F diffusion along the coincidence interface of Cu(111) with N-terminated WC-type TaN(0001), matched at 4:3 surface cells, rotated by 30°, TaN strained by -0.6% and -0.6%
functional: RPBE
remark: the same calculation in r2SCAN missed its lab check; an idealized interface; some host atoms leave their sites in the lowest form
diffusion barrier of interstitial F along [-101]: 0.15 eV
diffusion barrier of interstitial F along [1-21]: 0.15 eV